First-principles data

Calculations on Ba₂ZnP₂ (Ibam, no. 72) with r2SCAN meta-GGA yield a bulk modulus of 44 GPa.
Calculations on ScInS3 (Cmc21) with HSE06 hybrid DFT yield a computed least direct gap of 2.78 eV.
With r2SCAN meta-GGA, we obtain for Sr₄Sn₄O₁₁ (P1, no. 1) a volume of 14.2 Å³ per atom.
Calculations on ThCoSi2 (Cmcm) with r2SCAN meta-GGA yield an energy of formation of -0.77 eV per atom.
Calculations on Zr₄AlSnC₂ (P-6m2, no. 187) with r2SCAN meta-GGA yield a net moment of 0.00 μB per atom.
With r2SCAN meta-GGA, we obtain for a (001)-oriented surface of YMn₂Si₂ (I4/mmm, no. 139) a surface energy of 1.91 J/m².
With r²SCAN+rVV10, we obtain for MgHgCd2Te4 (I-42m) a bulk modulus of 42 GPa.
Calculations on a neutral O vacancy in tetragonal CaTiO3 (I4/mcm) with r2SCAN meta-GGA yield a change of the net moment by a vacancy of 0.00 μB.
With r²SCAN+rVV10, we obtain for NiRhAs₆ (C2/m, no. 12) a density of 6.86 g/cm³, an energy above competing phases of 32 meV/atom, a cohesive energy of 3.97 eV/atom and a states at Fermi level of 0.38 per eV per atom.
Calculations on the (110) surface of Cu7Be (P4/mmm) with r2SCAN meta-GGA yield a surface energy of 1.78 J/m².
Calculations on a (001)-oriented surface of NdMg₅Ni (Cmcm, no. 63) with the study of adsorption in HSE06+D4 (starting from r²SCAN's structures) yield an adsorption energy of Cl by HSE06+D4 of -2.46 eV, an adsorption energy of OH by HSE06+D4 of -1.90 eV and an adsorption energy of Cl less that of OH by HSE06+D4 of -0.566 eV.
Calculations on ScCrTeO₆ (P-31c, no. 163) with r²SCAN+U yield a density of 5.28 g/cm³ and an energy above competing phases of 21 meV/atom.
In the lab, TiSi2 (Fddd) shows a work function of 3.95 eV. Calculations on a (150)-oriented surface of C49 TiSi₂ (Cmcm, no. 63) with r²SCAN+rVV10 yield a work function of 4.51 eV.
Calculations on NbRhSn (F-43m, no. 216) with r²SCAN+rVV10 yield a net moment of 0.00 μB per atom.
With r2SCAN meta-GGA, we obtain for the (211) surface of Fe5Pt4 (I4/mmm) a work function of 4.29 eV.
With r2SCAN meta-GGA, we obtain for CrBO₃ (R-3c, no. 167) a bulk modulus of 215 GPa.
Calculations on a (101)-oriented surface of Sr₂Ni₉Ge (Cmmm, no. 65) with r2SCAN meta-GGA yield a surface energy of 1.49 J/m².
Experiment gives Ga2O3 (C2/m) a formation enthalpy of -1079 kJ/mol. With r2SCAN meta-GGA, we obtain for α-Ga₂O₃ (R-3c, no. 167) an energy of formation of -2.07 eV per atom.
Calculations on Nd₆RhTe₅ (C2/m, no. 12) with r2SCAN meta-GGA (remark: 4f moments left out; the magnetic order is undecided) yield a largest atomic moment of 0.10 μB, a magnetisation of 0.03 T, a size of the spin polarisation at Fermi level of 63 % and a lead of parallel spins over the best other order of 2 meV per magnetic atom.
Calculations on ZnTe (F-43m, no. 216) with r²SCAN+rVV10 yield a binding energy of a hydrogen-like donor of 15.1 meV, an orbital radius of a hydrogen-like donor of 46.4 Å and a static permittivity that screens a point charge of 10.3.
Calculations on VP₄ (C2/c, no. 15) with r2SCAN meta-GGA yield a volume of 16.6 Å³ per atom.
Calculations on Mg₂IrAl₃ (P6₃/mmc, no. 194) with r2SCAN meta-GGA yield a bulk modulus of 108 GPa.
With the study of a defect in DD-RSH-CAM (with r²SCAN+rVV10's lattice and size correction), we obtain for Hg in an interstitial position in ordered Cd₀.₇₅Zn₀.₂₅Se (P-43m, no. 215) a defect's donor level by DD-RSH-CAM, below the conduction-band bottom of 0.73 eV and a defect's deepest level by DD-RSH-CAM, from the nearer band edge of 0.79 eV.
Calculations on YCu₅ (F-43m, no. 216) with r2SCAN meta-GGA yield a net moment of 0.00 μB per atom.